DFT results

DFT (PBEsol) gives randomly distributed Ru vacancies in Al3 Ru2 (space group I4/mmm) (12.0 defects per 100 lattice sites, i.e. 30% of the Ru sublattice) a minimum interatomic distance r_min for Ru-Ru pairs of 2.83 Å, a minimum interatomic distance r_min for Ru-Al pairs of 2.40 Å and a minimum interatomic distance r_min for Al-Al pairs of 2.56 Å.